Simulation summary

PBEsol on r2SCAN geometries predicts that an extra K atom in hydrogenated amorphous silicon carbonitride (SiCN:H) with 21% H (charge 0, mean over cells) (remark: not checked against measurements; the glass is a bond-switching model; charge or spin leaves the guest in some cells; the guest binds to a flaw of the glass in some cells; a lower path may be missing) has an energy barrier to migrate 10 Å from the most stable site of 2.53 eV.
PBE0-D3(BJ)//ωB97X-D3(BJ) predicts that dissociative electron attachment to gas-phase HfCl₂Br yielding Br⁻ and HfCl₂ (remark: not checked against measurements) has a thermochemical onset at 0 K of 1.31 eV.
r2SCAN+rVV10 gives CF₃COOH adsorbed on amorphous SiO₂ with 4.1 F per nm² (coverage 0.69 per nm², intact) (remark: not checked against measurements; one small patch, and a learned potential made the glass; the surface is metastable, as it has a lower form) an adsorption energy E_ads (negative = exothermic) of -0.63 eV.
HSE06 (partly with r2SCAN force constants) + T-matrix and Boltzmann transport gives an interstitial iron atom in 3C-silicon carbide (charge +2, no free-carrier scattering) (remark: the same calculation in r2SCAN missed its lab check on dopants that give free carriers; the defect's scattering is probably a little low; may not be converged in the phonon mesh) a lattice contribution to the thermal conductivity at 300 K with 1 × 10¹⁷ defects per cm³ of 540 W/mK, a phonon heat conductivity for 1 × 10¹⁸ defects per cubic centimetre at 300 K of 532 W/mK, a kL (300 K, defect conc. 1e19 cm⁻³) of 466 W/mK, a κL at 300 K with 1 × 10²⁰ defects/cm³ of 267 W/mK and a lattice thermal conductivity (LTC) with 1 × 10^21 defects/cm^3 at T = 300 K of 103 W/mK.
PBEsol ΔSCF on r2SCAN+rVV10 geometries gives a surface Hf atom (bonded to 6 O and H, and to Si of the adsorbate; 0.8 Å below the adsorbate-free surface's top heavy atom) beside reacted Si2H6 (split into SiH3 (on O) and SiH3 (on Hf)) on pristine monoclinic HfO₂(-111) (coverage 0.76 per nm²) (remark: its lab check passed, but had no case like this; its calibration, in a metal, may not carry over; other products may be lower; less sure for a transition metal in a compound) a binding energy Eb of the hafnium 4f7/2 level with respect to the vacuum level of the surface without adsorbates (calibrated to one measured line) of 21.07 eV.
ωB97M-V//ωB97X-D3(BJ) gives the electron-induced heterolytic cleavage ZrF₄(CO) → ZrF₃(CO)⁺ + F⁻ in the gas phase (remark: not checked against measurements) a thermochemical onset at 0 K of 10.30 eV.
CCSD(T)//PBE0-D3(BJ) predicts that the gas-phase reaction BCl2(NHiPr) → BCl2 + NHiPr (remark: not checked against measurements) has a reaction enthalpy for bond cleavage at 298 K of 549.0 kJ/mol.
LAK on r2SCAN geometries predicts that an O atom (bonded to 2 In, 1 Ga and 1 Zn; 2.84 Å from the defect) at an O vacancy (charge 0; the missing O was bonded to 2 In and 1 Ga; nearest metals Ga at 1.2 Å, In at 1.8 Å, In at 2.6 Å, Ga at 3.3 Å and Zn at 3.6 Å) in low-density amorphous InGaZnO₄ (5.53 g/cm³) (remark: such values missed their lab check; a learned potential made the glass) has a ¹⁷O C_Q of 3.38 MHz.
DFT (r2SCAN) predicts that an O atom (bonded to 1 In and 3 Ga; 3.56 Å from the defect) at interstitial H (charge +1; as a hydroxyl; nearest metals Ga at 2.4 Å, In at 2.7 Å, Ga at 3.0 Å, Ga at 3.0 Å and In at 3.1 Å) in a-InGaO (In:Ga = 1:1) (remark: such values missed their lab check; a learned potential made the glass) has a ¹⁷O C_Q of -2.95 MHz and an EFG tensor asymmetry of 0.85.
r2SCAN+rVV10 gives an antiparallel bilayer of HfS2 with its upper layer shifted 5/12 of the cell's long diagonal from AbC CbA stacking (under a vertical pressure of 4 GPa, sites lettered from the bottom, anions in capitals, AbC AcB is at 1/3) (remark: not checked against measurements) an energy (enthalpy) with respect to AbC AcB stacking of 18.57 meV per unit cell, an interlayer spacing d (between the facing atomic planes) of 2.765 angstrom and a change in electrostatic potential from the bottom vacuum to the top vacuum of 23.4 mV.
detailed balance with unit sticking on optB88-vdW//rev-vdW-DF2 predicts that EtCpH adsorbed on Al/Ni-terminated NiAl(110) (EtCpH: 1-ethylcyclopentadiene) (remark: the same calculation in rev-vdW-DF2 missed its lab check on binding energies) has a log10 of the desorption rate constant in s⁻¹ at 200 °C of 10.0, a log10 of the desorption rate constant in s⁻¹ at 300 °C of 11.3 and a log10 of the desorption rate constant in s⁻¹ at 400 °C of 12.2.
DFT (PBEsol) predicts that rutile-type TiO₂ with 3 Te substituted for Ti per 8 formula units (one quasi-random cell, stress-free, space group C2, the ideal rutile cell's axes a ≤ b) (remark: not checked against measurements) has a unit-cell edge length a of 4.855 angstrom, a b-axis lattice constant of 4.855 angstrom, a unit-cell edge length c of 3.102 angstrom, a formula-unit volume of 36.47 Å³ and a largest cell-angle deviation Δθ_max from 90° of 3.7 degrees.